At the vdW-DF-cx level, oxygen incorporated on the nitrogen sublattice (O_N) (next to 3 Al and 3 Sc) in YScAlN3 (P3m1) (1 out of 12) (remark: doubtful: it includes the strain energy of another functional's geometry) shows an energy of substitution of -2.53 eV. At the PET-OMAD-S (machine-learned potential) level, In substituting for W in WIrO4 (Cmmm) (1 in 4) shows an energy of substitution of 0.95 eV. According to PET-OMAD-S (machine-learned potential), cadmium incorporated on the gallium sublattice (Cd_Ga) in ZB gallium(III) arsenide (1 out of 16) has an energy of substitution of 0.91 eV. According to r2SCAN, oxygen incorporated on the nitrogen sublattice (O_N) in Ti2CN (Pmmn) (1 out of 8) has an energy of substitution of -1.98 eV. At the rev-vdW-DF2 level, Br substituting for Te (site 1 of 4) in WMo3Se4Te4 (P3m1) (1 in 16) shows an energy of substitution of 0.21 eV. According to RPBE, gallium incorporated on the silicon sublattice (Ga_Si) (site 3 of 5) in ordered Ge0.5Si2.5N4 (Pm) (1 out of 10) (remark: doubtful: it includes the strain energy of another functional's geometry) has an energy of substitution of 3.02 eV. At the r2SCAN level, antimony incorporated on the silicon sublattice (Sb_Si) (site 6 of 9) in ordered Ge0.25Si0.75 (Cm) (1 out of 18) (remark: doubtful: it includes the strain energy of another functional's geometry) shows an energy of substitution of 1.11 eV. According to PBEsol, gallium incorporated on the lithium sublattice (Ga_Li) (next to 4 Li, 1 Na and 3 Sc) in NaLi6Sc (R-3m) (1 out of 24) has an energy of substitution of -1.58 eV.